## gaseous Ru(CO)3(PH3)⁺, doublet, cation of: tricarbonyl(phosphine)ruthenium
ωB97X-D3(BJ) results
zero-point energy: 1.455 eV